Computed values

CuZnO2 [P-6m2] by PBE -> enthalpy of formation -0.86 eV/atom
InN6Sc5 [P2/m] by WC (remark: doubtful: it includes the strain energy of another functional's geometry) -> enthalpy of formation -1.93 eV/atom
GaLuO3 [R3c] by PBEsol -> enthalpy of formation -2.75 eV/atom
CdPbS2 [R-3m] by revPBE -> enthalpy of formation -0.55 eV/atom